Simulation summary

(100) LiF, reaction Li* + F* + C2H6(g) → Li(C2H5)* + HF(g) at a top Li atom (originally bonded to 5 F), 1.18 nm² cell by ωB97M-V//r²SCAN+rVV10 (remark: not checked against measurements) -> ligand uptake energy (negative = exothermic) 3.78 eV
Al cluster of 4 atoms on the hydroxylated α-Al2O3(0001) surface, with 15.3 bridging OH per nm², unreacted with the surface by HSE06+D3(BJ)//r²SCAN+rVV10 (remark: the same calculation in r2SCAN+rVV10 missed its lab check; may include a change of the surface itself; the flat form isn't level) -> energy of the heaped or upright form less the flat-lying form -0.91 eV